Computed values

LaIr6Ge3Si (P-6m2); r²SCAN; Fermi-level DOS projected onto La 5d orbitals (per eV per La atom): 0.21; Fermi-level DOS projected onto La 4f orbitals (per eV per La atom): 0.046; Fermi-level DOS projected onto Ir 5d orbitals (per eV per Ir atom): 0.45; Fermi-level DOS projected onto Ge 4s orbitals (per eV per Ge atom): 0.023; Fermi-level DOS projected onto Ge 4p orbitals (per eV per Ge atom): 0.10; Fermi-level DOS projected onto Si 3p orbitals (per eV per Si atom): 0.11
monoclinic Mg3Cu4Al2 (C2/m, no. 12); r²SCAN; reflectance at 450 nm: 55 %; reflectance at 550 nm: 68 %; reflectance at 633 nm: 79 %; reflectance at 650 nm: 80 %
monoclinic K6OBr2Cl2 (C2/m, no. 12); r²SCAN+rVV10 shifted to the HSE06 gap; index of refraction for b-polarized light (589 nm): 1.57; refractive index at 589 nm for light polarized almost perpendicular to the bc plane: 1.58; refractive index at 7° from [001] at a wavelength of 589 nm: 1.59
EuCl3·6H2O (P2/c); r²SCAN+rVV10; Eu 5d orbital occupancy per atom: 1.1; barycentre of the filled part of the Eu 5d band referenced to the valence band edge E_v: -2.68 eV; Eu 4f orbital occupancy per atom: 6.1; barycentre of the filled part of the Eu 4f band referenced to the valence band edge E_v: -0.82 eV; O 2p orbital occupancy per atom: 5.0; barycentre of the filled part of the O 2p band referenced to the valence band edge E_v: -3.58 eV